First-principles data

According to HSE06, C_Si–Te_Si in silicon (Si) (charge +1, spin 1/2, about C3v symmetry, nucleus: Si with 4 Si at 2.35 to 2.36 Å, 8.29 Å from the atom with the most spin, mean of 3 alike) (remark: sensitive to the k-mesh; the isotropic part lacks core polarization) has a smallest-magnitude principal value of the ²⁹Si hyperfine tensor of -4.43 MHz, a ²⁹Si A-tensor principal component of second-largest magnitude of -4.48 MHz and a ²⁹Si principal hyperfine coupling constant of largest magnitude of -5.52 MHz.
According to HSE06, Nb_Si in β-silicon nitride (charge 0, spin 1/2, about Cs symmetry, nucleus: Si with 4 N at 1.71 to 1.76 Å, 3.0 Å from the atom with the most spin, mean of 2 alike) (remark: the isotropic part lacks core polarization) has a smallest-magnitude principal value of the ²⁹Si hyperfine tensor of -15.5 MHz, a ²⁹Si A-tensor principal component of second-largest magnitude of -16.5 MHz and a ²⁹Si principal hyperfine coupling constant of largest magnitude of -17.5 MHz.